Q: What does r2SCAN give for Au4Ag2Sr3 [C2/m]?
A: The L* value is 79, the colour parameter a* is -6, the CIELAB b* is 3 and the chroma C* is 7.

Q: What does r2SCAN give for Zr2Mg3 [R-3m]?
A: The L* value is 88, the colour parameter a* is 0.00, the CIELAB b* is 5 and the chroma C* is 5.

Task: estimate the r2SCAN result for AgAu5Zn [P4/mmm].
Answer: L* value 94, colour parameter a* -5, CIELAB b* 25 and chroma C* 25

Q: What does r2SCAN give for InPd2Y4Ge4 [C2/m]?
A: The L* value is 77, the colour parameter a* is 0.00, the CIELAB b* is 3 and the chroma C* is 3.